When the reaction Ru(chd)(CO)3* + O* → Ru(chd)(CO)2* + CO2* on Ru(10-11) (chd: 1,3-cyclohexadiene) is calculated with optB88-vdW//rev-vdW-DF2 (remark: this method puts whole depositions too far uphill), the reaction energy E_rxn, non-interacting separate adsorbates is 0.69 eV.